With r2SCAN, we obtain for Ag at the Σ13 (510)[001] symmetric tilt grain boundary in bcc Mo (solute on the roomiest Mo site, 0.76 nm² of boundary per solute atom) (remark: this method missed its lab check) a segregation energy from a substitutional site in bulk Mo (negative if bound) of -1.19 eV.
With r2SCAN, we obtain for Ta at the coincidence interface of Mo(110) with β-Si3N4(0001) (substituting for Mo 1.0 Å from the interface plane, one solute atom per 1.05 nm², matched at 15:2 surface cells, rotated by 19.5°, Si3N4 strained by 3.6% and 1.5%) (remark: not checked against measurements; an idealized interface, with no sites tried inside the Si3N4) a segregation energy from a substitutional site in bulk Mo (negative if bound) of 0.00 eV.
Calculations on Mn at the Mo(110)/TiN(111) coincidence interface with Ti-terminated TiN (areal solute density 1/0.98 nm⁻², commensurate 14:13 surface cells, θ = 0.8°, ε(TiN) = 0.2%, -2.7%) with PBEsol (remark: not checked against measurements; an idealized interface, with no sites tried inside the TiN) yield a segregation energy from a substitutional site in bulk Mo (negative if bound) (most stable site) of -0.13 eV.
With r2SCAN, we obtain for interfacial F in Mo(110)/bcc Ta(110) matched in a coincidence cell (substituting on the most open Mo site, one solute atom per 0.63 nm², matched at 9:8 surface cells, rotated by 19.5°, Ta strained by 1.1% and 1.1%) (remark: not checked against measurements; an idealized interface, with no sites tried inside the Ta; an atom of the conductor has entered the other material; a lower, rearranged form isn't counted; the solute relaxes over 1 Å off that site) a segregation energy from a substitutional site in bulk Mo (negative if bound) of -2.12 eV.
With r2SCAN, we obtain for In at the Mo/α-Al2O3 coincidence phase boundary, (110) plane of Mo against the Al-terminated (0001) plane of α-Al2O3 (substituting for Mo 0.4 Å from the interface plane, towards the Al2O3, one solute atom per 0.77 nm², matched at 11:4 surface cells, rotated by 7.1°, Al2O3 strained by 2.4% and -3.9%) (remark: not checked against measurements; an idealized interface, with no sites tried inside the Al2O3; the cell's two interfaces act on each other across the thin layer) a segregation energy from a substitutional site in bulk Mo (negative if bound) of -0.73 eV.
With r2SCAN, we obtain for Co at the coincidence interface of Mo(110) with O-terminated α-quartz SiO2(0001) (most stable interstitial site, one solute atom per 1.19 nm², matched at 17:6 surface cells, rotated by 4.7°, SiO2 strained by -0.9% and -4.3%) (remark: not checked against measurements; an idealized interface, with no sites tried inside the SiO2; the partner has distorted) a segregation energy from a substitutional site in bulk Mo (negative if bound) of -0.88 eV.